Computed values

Within r²SCAN, Ge (Fd-3m) (in shear on (111) along [1-10], other stresses relaxed) is found to have a shortest Ge–Ge bond length at peak stress among bonds present in the unstrained crystal of 2.43 Å and a d_max(Ge–Ge) at peak stress over the neighbour pairs of the undeformed lattice of 2.52 Å.